First-principles data

Zn₄CdSSe₄ in No. 44; Stillinger-Weber (force field); volume: 23.2 Å³ per atom
Hg₆S₂Se₃Te in No. 156; r²SCAN+rVV10; volume: 28.8 Å³ per atom
Ga₂InPSb₂ in No. 119; DFT (PBEsol); volume: 27.3 Å³ per atom
Al₂In₃N₂P₃ in No. 160, uniaxial [1-100] strain of +2.4%; DFT (PBEsol); volume: 19.3 Å³ per atom